DFT results

Compound  Space group  Method  Result
calcium erbium sulfide  Pnma  r2SCAN meta-GGA  11 component of the elastic stiffness tensor in Voigt notation 113 GPa; 12 component of the elastic stiffness tensor in Voigt notation 40.8 GPa; 13 component of the elastic stiffness tensor in Voigt notation 52.1 GPa; 22 component of the elastic stiffness tensor in Voigt notation 150 GPa; 23 component of the elastic stiffness tensor in Voigt notation 33.9 GPa; 33 component of the elastic stiffness tensor in Voigt notation 114 GPa
Tl3RhO3  P21/m  r²SCAN+rVV10  ε″ (interband, 0.5 eV) 10; ε″ (interband, 0.75 eV) 6.8; ε″ (interband, 1 eV) 7.0; ε″ (interband, 1.25 eV) 4.4; ε″ (interband, 1.5 eV) 5.6; ε″ (interband, 2 eV) 6.0
YMg$_{11}$Cu  C2/m  r2SCAN meta-GGA  ε$_{1}$ at 633 nm -20; imaginary part of the dielectric function at 633 nm 24
Ga$_{3}$Am(BO$_{3}$)$_{4}$  C2  r2SCAN meta-GGA  hole eff. mass (a direction) 29 m₀
TiTaAlC  P$\bar{6}$m2  r2SCAN meta-GGA  N(E$_{F}$) 0.33 per eV per atom
LiAcZr2N4  Cmcm  r²SCAN shifted to the HSE06 gap  static index of refraction (electronic only) 2.89; high-frequency dielectric constant ε$_{∞}$ 8.36; refractive index at 589 nm 3.26; Δn(λ → ∞) 0.178; refractive-index anisotropy at 589 nm 0.597; direct absorption onset at α = 1 μm⁻¹ 1.54 eV
Fe$_{2}$Al$_{9}$Si$_{4}$O$_{24}$  C2/m  r²SCAN+U  number of 2p electrons per oxygen atom in filled states 5.2; occupied O 2p band center relative to the valence band maximum -5.10 eV
ordered Mg$_{0.75}$Zn$_{0.25}$Pd$_{3}$  P4/mmm  r2SCAN meta-GGA  average interband ε₂ between 800 and 2500 nm 34
Cu$_{2}$Cd$_{3}$Br$_{8}$  C2/m  r²SCAN+rVV10  V$_{zz}$ at the Cu nucleus 9.05 ×10²¹ V/m²; asymmetry parameter η of the Cu EFG tensor 0.00; modulus of the copper nuclear quadrupole coupling e²Qq/h 48.1 MHz; highest-frequency Cu NQR line 24.1 MHz
K$_{2}$BaPuBr$_{8}$  P2/m  r²SCAN+U  modulus of the barium nuclear quadrupole coupling e²Qq/h 76.0 MHz; highest-frequency Ba NQR line 41.6 MHz
SrNi$_{3}$Ga$_{2}$  P6/mmm  r2SCAN meta-GGA  N(E$_{F}$) 0.25 per eV per atom
Rb2AuBi  Cmcm  r²SCAN+rVV10  conduction-band effective mass 0.27 m₀